Mo (space group Im-3m), complex of off-centre F_Mo with one N interstitial, 108-site supercell; PBEsol on rescaled r2SCAN geometries (remark: not checked against measurements; may include binding to the vacancy beside F; the interaction reaches far, so further shells and periodic images may matter); E_b of the most stable configuration found (E_b > 0 for attraction) 1.899 eV